[hybrid DFT (HSE06)] LuMn₂Sn₂ (I4/mmm, No. 139), -1.5% biaxial strain parallel to (100) (remark: not the ground state): total magnetic moment per atom = 0.0 μB per atom
[hybrid DFT (HSE06)] Cu₆SnMoS₈ (F4̄3m, No. 216): average electron effective mass = 1.97 mₑ
[DFT (r2SCAN)] Hf₃Si (I4̄, No. 82): theoretical energy band gap = 0.0 eV
[DFT (r2SCAN)] CsSbN2 (Fd-3m): cell volume per atom = 22 Å^3/atom